When ordered Cd₀.₂₅Zn₀.₇₅Se (Amm2) is calculated with r2SCAN+rVV10 and r2SCAN, the hole polaron mass is 0.56 m_e.
We ran r2SCAN+rVV10 on Bi (0001) in contact with TiO2-terminated SrTiO₃ (001) and found that its spacing is 2.99 Å.
We ran r2SCAN+U on CaMnTi(PO₄)₃ (Cc) (at 300 K) and found that its lattice thermal conductivity within one 100 nm grain (a) is 1.6 W/(m K) and its lattice thermal conductivity within one 100 nm grain (b) is 1.5 W/(m K).
When CrSeI (Cmcm) is calculated with r2SCAN + spin-orbit coupling, the orbital moments (spins along a, Se) is 0.007 μB, the orbital moments (spins along a, I) is 0.013 μB and the orbital moments (spins along b, I) is 0.011 μB.
We ran r2SCAN meta-GGA on ScAuAl₂ (P4/mmm) and found that its field gradient Vzz (Au) is 4.75 ×10²¹ V/m² and its field gradient's asymmetry (Au) is 0.00.
When La₄Zn₂In (R3̄m) is calculated with r2SCAN meta-GGA, the quadrupole coupling size (In) is 75.2 MHz and the highest NQR line (In) is 12.5 MHz.
We ran r2SCAN + spin-orbit coupling on YFe₂B₂C (I4/mmm) and found that its orbital moments (spins along c, Fe) is 0.041 μB and its orbital moments (spins along a, Fe) is 0.060 μB.
We ran DD-RSH-CAM on V_H in BaGaSnH (P3m1) and found that its transition level above valence band (+1/0) is 0.29 eV, its transition level below conduction band (+1/0) is 0.53 eV, its transition level above valence band (0/-1) is 0.46 eV and its transition level below conduction band (0/-1) is 0.35 eV.
We ran r2SCAN + spin-orbit coupling on Ag4MnSb2S6 (P21/c) and found that its orbital moments (spins along [401], Mn) is 0.005 μB and its orbital moments (spins along b, Mn) is 0.005 μB.
When ScMgRu₄Ga₂ (P4/mmm) is calculated with r2SCAN + spin-orbit coupling, the orbital moments (spins along c, Ru) is 0.060 μB and the orbital moments (spins along a, Ru) is 0.061 μB.
We ran r2SCAN+rVV10 shifted to the HSE06 gap on C₁₂H₆N₂S₄ (P2₁/c) and found that its efficiency of an ideal solar cell 0.5 μm thick by direct absorption is 11.1 %.
When Sb_Te in Cu₁₀Te₄S₁₃ (Cm) (site 2a at 0.21 0 0.53) is calculated with HSE06 hybrid DFT, the transition level above valence band (0/-1) is 0.07 eV and the transition level below conduction band (0/-1) is 1.18 eV.
When OsBr6F2 (P21/c) is calculated with r2SCAN+rVV10 shifted to the HSE06 gap, the direct absorption at 589 nm is 18 per μm.
We ran r2SCAN with HSE06 band edges on Cl_O in PbTi₃O₇ (P2₁/m) (site 2e at 0.83 0.25 0.94, in the growth that favours it most) (remark: further charges may be stable) and found that its formation energy with Fermi level at valence band top (charge +1) is -0.59 eV.
We ran r2SCAN meta-GGA on MgIrPt₂ (Cmmm) and found that its quadrupole coupling size (Ir) is 224 MHz, its highest NQR line (Ir) is 112 MHz, its field gradient Vzz (Pt) is 10.6 ×10²¹ V/m² and its field gradient's asymmetry (Pt) is 0.59.
When Nb₃TeI₇ (P3m1) is calculated with r2SCAN+rVV10 and r2SCAN, the hole polaron mass is 3.6 m_e.